Within WC, the (10-10) surface of Ca3Au2AgIn3 [P-62m] (6.8 Å film) is found to have a work function of 2.48 eV.

Within MACE-MPA-0 (machine-learned potential), Mo2 Ru1 V3 [P4/mmm, no. 123] is found to have an energy of formation of -0.22 eV/atom.

Within HSE, the (10-10) surface of Sr6RhGa2 [P-62m] (22.9 Å film) is found to have a density of states within about 0.2 eV of the Fermi level of 0.572 states/eV per atom.

Within HSE, a substitutional Br impurity at the S site (Br_S) (site 3 of 3) in hexagonal Ga2S3 [P61, no. 169] (1-in-18 replacement) is found to have a substitution energy of 1.39 eV.

Within GGA-PBEsol, a substitutional Pb impurity at the As site (Pb_As) in As1 Ba2 [I4/mmm, no. 139] (1-in-10 replacement) is found to have a density of states within about 0.4 eV of the Fermi level of 0.607 states/eV per atom.

Within r²SCAN, a substitutional Sn impurity at the In site (Sn_In) (site 2 of 2) in Gd3 In1 O6 [R-3, no. 148] (1-in-4 replacement) is found to have a substitution energy of 1.74 eV.

As substituting for Sb in Zr5Sb3Se [P63/mcm] (1 in 12) was studied in r²SCAN, where its density of states within about 0.4 eV of the Fermi level equals 0.557 states/eV per atom.

Within LDA, a 2D sheet of Re1 S2 Se2 W1 [Cm, no. 8] (1-layer-thick film) (remark: doubtful) is found to have a work function of 4.40 eV.